DFT results

r²SCAN+U predicts that MoNbBa₂O₆ (Fm3̄m) has a formation energy of -3.04 eV/atom.